First-principles data

## NiCo5Pt2Ge4 (space group Fmm2, orthorhombic)
MGGAC results
net spin moment: 0.46 μB/atom

## ZrZnGa (space group C2/m)
DFT (PBEsol) results
V/N: 16.7 Å^3/atom

## GaPdZr (space group Cm, monoclinic)
PET-OMat-S (machine-learned potential) results
maximum zone-centre phonon frequency ω_max of the modelled cell: 214.5 cm⁻¹

## Cu3Nb (space group I4/mmm, tetragonal)
r2SCAN meta-GGA results
density ρ: 8.972 g/cm^3
nearest-neighbor distance averaged over all atoms: 2.573 Å
a: 4.203 Å
c-axis length: 5.942 Å
⟨dNN⟩ (Cu site, 12-fold coordination): 2.706 Å

## BeCdSn2Bi4 (space group I-4)
TASK results
DOS near EF (about ±0.2 eV): 0.032 states/eV per atom

## AuAgRhSc (space group Pmmm, orthorhombic)
PET-MAD-S 1.6 (machine-learned potential) results
compression modulus: 134 GPa

## Ga3Au2Y (space group P6/mmm, hexagonal), using the YRh2Ga3 cell parameters
optB88-vdW results
DOS near EF (about ±0.2 eV): 0.283 states/eV per atom

## SnRaF6 (space group R-3, rhombohedral), at 6 GPa
LDA (VWN) results
calculated lowest direct bandgap: 5.355 eV

## Ba2CuO2F2 (space group I4/mmm)
WC results
lowest optical phonon frequency at Γ (imaginary shown as negative): 87.86 cm⁻¹

## In6AuPt2Pd3 (space group Immm, orthorhombic)
HSE06 hybrid DFT results
calculated energy gap: 0.00 eV

## SnCd3Te4 (space group I-42m, tetragonal)
DFT (PBEsol) results
me*: 0.24 m_0

## SnSr2Se3 (space group P-3m1, trigonal)
vdW-DF3-opt1 results
calculated energy gap: 1.33 eV

## FrCsPb2F6 (space group Fm-3m), -2.4% biaxial strain in the (111) plane, other dimensions held
B3LYP results
remark: without LO-TO splitting
ω_max(Γ): 436 cm⁻¹

## SnHf3O8 (space group P-43m, cubic)
mTASK results
calculated energy gap: 5.73 eV

## YCa2S3 (space group P-3m1, trigonal), [0001] axis strained uniaxially by +3%
r2SCAN meta-GGA results
DOS near EF (about ±0.2 eV): 0.216 states/eV per atom
strain energy: 6.190 meV atom⁻¹
stress along the uniaxial loading direction (positive for tension): 3.015 GPa

## TiHf5S6 (space group P-62m, hexagonal)
DFT (PBEsol) results
remark: without LO-TO splitting
ω_max(Γ): 366 cm⁻¹

## PdTi5 (space group Cmmm, orthorhombic)
HSE06 hybrid DFT results
calculated energy gap: 0.00 eV

## AgMgRbTe2 (space group I-4m2, tetragonal), [001] axis strained uniaxially by -0.5%
DD-r²SCANH results
calculated lowest direct bandgap: 3.002 eV

## GaInS2 (space group P3m1, trigonal)
rVV10 results
V/N: 24.7 Å^3/atom

## PbThCs2S4 (space group P2/m, monoclinic)
MACE-MPA-0+D3(BJ) (machine-learned potential) results
V/N: 31.5 Å^3/atom

## Al4Ti2La (space group I4/mmm, tetragonal)
MACE-MPA-0 (machine-learned potential) results
single-crystal elastic constant C44: 45.65 GPa
Voigt-Reuss-Hill Poisson ratio ν_VRH: 0.257
vL (polycrystal): 5.814 km/s
speed of sound (shear waves, polycrystal): 3.327 km/s
Debye temperature from elastic constants: 411.5 K

## Pb2SbBr (space group R-3m, rhombohedral)
DFT (PBEsol) results
remark: without LO-TO splitting
ω_max(Γ): 115 cm⁻¹

## Si2CSn (space group Fmm2), +3% biaxial strain in the (010) plane, other dimensions held
r2SCAN meta-GGA results
nearest-neighbor distance averaged over all atoms: 2.025 Å
shortest Sn–neighbor distance in the first coordination shell: 2.289 Å
longest Sn bond length in the first coordination shell: 2.289 Å

## Cu2In3 (space group P-3m1), on the lattice of Pd2In3
DFT (PBEsol) results
ρλ along the c-axis: 9.415 10⁻¹⁶ Ω m²